orthorhombic Y2AuSi [Amm2] was studied in r2SCAN, where its Y 4d partial density of states at the Fermi level per eV per Y atom equals 0.45, its Au 5d partial density of states at the Fermi level per eV per Au atom equals 0.047 and its Si 3p partial density of states at the Fermi level per eV per Si atom equals 0.095.